1. an intermediate of the gas-phase ligand exchange NbBr5 + Al(N(CH3)2)3 → Nb(N(CH3)2)Br4 + Al(N(CH3)2)2Br, singlet, with both the old and the new bonds: ωB97X-D3(BJ) r_Nb–Br (bond cleaved in the reaction) 2.69 Å, Nb-Br Mayer bond order (bond broken by the reaction) 0.71, r_Al–N (bond cleaved in the reaction) 1.98 Å, Al-N Mayer bond order (bond broken by the reaction) 0.55, Nb–N distance (bond formed in the reaction) 2.22 Å, MBO of the Nb–N bond that forms in the reaction 0.59